A surface Zr atom (bonded to 6 O, and to Cl of the adsorbate; 1.4 Å below the adsorbate-free surface's top heavy atom) beside intact adsorbed SiMe3Cl on clean m-ZrO2(-111) (θ = 0.75 nm⁻²) was studied in PBEsol ΔSCF on r2SCAN+rVV10 geometries (remark: its lab check passed, but had no case like this; its calibration, in a metal, may not carry over; at best metastable, as a reacted form is lower; less sure for a transition metal in a compound), where its Zr 3d5/2 core-level binding energy (CLBE, from the surface's pre-adsorption vacuum level, aligned to one measured peak) equals 186.51 eV.